Within RPA@r²SCAN, MgLaNS in P4/mmm is found to have a formation energy of -1.42 eV per atom.
Within LAK, the scandium gallium oxide Sc3GaO in Pm-3m is found to have a formation energy of -1.59 eV per atom.
Within DFT-HSE06, ordered AgCa0.5Sr0.5Cl3 in R3 (remark: doubtful: it includes the strain energy of another functional's geometry) is found to have a formation energy of -1.80 eV per atom.
Within DFT-PBEsol, CuSbS in Pmn21 is found to have a formation energy of -0.15 eV per atom.
K2VBr3F in Immm was studied in DFT-r2SCAN (remark: not the ground state), where its formation energy equals -2.09 eV per atom.
Within rVV10, SnWS2Se2 in P-6m2 is found to have a formation energy of -0.30 eV per atom.
ordered LuAl0.5Ga0.5WO6 in P-3 was studied in DFT-PBEsol, where its formation energy equals -2.60 eV per atom.
In the lab, La2Te3 (I-43d) shows a formation enthalpy of -724 kJ/mol (298 K). Within DFT-r2SCAN, the lanthanum telluride La2Te3 in R-3c is found to have a formation energy of -1.80 eV per atom.
In2Al2N3As in Cm was studied in DFT-HSE06, where its formation energy equals -0.38 eV per atom.
Ga2AlNSb2 in Imm2 was studied in PET-MAD-S 1.6 (machine-learned potential), where its formation energy equals -0.20 eV per atom.
Hf2CSn in R3m was studied in DFT (LDA), where its formation energy equals -0.86 eV per atom.
BTeF in Amm2 was studied in rVV10, where its formation energy equals -0.95 eV per atom.
NiCo2Si2 in P3m1 was studied in PET-OMat-S (machine-learned potential), where its formation energy equals -0.37 eV per atom.
BaRh6Si4 in P-6m2 was studied in r²SCAN+SOC, where its formation energy equals -0.83 eV per atom.
PdSnIn2 intermetallic in Cmmm was studied in optB88-vdW, where its formation energy equals -0.13 eV per atom.
Within DFT (LDA), the yttrium gallium silicide Y2GaSi2 in P4/mbm is found to have a formation energy of -0.78 eV per atom.
Experiment gives ScN (Fm-3m) a formation enthalpy of -68 kcal/mol (298 K). Within DFT (LDA), the scandium nitride ScN in P-6m2 is found to have a formation energy of -1.77 eV per atom.
Li2TlAsS4 in I-42m was studied in OFR2, where its formation energy equals -0.71 eV per atom.
Within DFT (LDA), the magnesium rhodium carbide Mg2Rh6C in Fm-3m is found to have a formation energy of -0.27 eV per atom.
Within rev-vdW-DF2, Sn2Ge2SSe3 in Pm (remark: doubtful: it includes the strain energy of another functional's geometry) is found to have a formation energy of -0.38 eV per atom.
the iridium palladium germanide Ir2PdGe3 in P4/mmm was studied in vdW-DF3-opt2 (remark: doubtful: it includes the strain energy of another functional's geometry), where its formation energy equals -0.05 eV per atom.
Within DFT (LDA), Na2SnMg2Te4 in C2/m (remark: doubtful: it includes the strain energy of another functional's geometry) is found to have a formation energy of -0.67 eV per atom.
Within DFT-r2SCAN, the silver silicide Ag4Si in Cmmm is found to have a formation energy of 0.16 eV per atom.
Within r²SCAN+D3(BJ), Pd3TeS4Se in R3 is found to have a formation energy of -0.32 eV per atom.